Calculations on B1 Co3 Y1 [No. 221] (spin polarization neglected) with DFT-r2SCAN yield a B$_{0}$ of 182 GPa.

Calculations on L10 FeNi with DFT-PBE yield a B$_{0}$ of 188 GPa.

Calculations on TlSe-type TlInS2 [I4/mcm] with r2SCAN+rVV10 yield a B$_{0}$ of 35 GPa.

With r2SCAN+rVV10, we obtain for Pb4 Se5 Sn1 [No. 166] a B$_{0}$ of 54 GPa.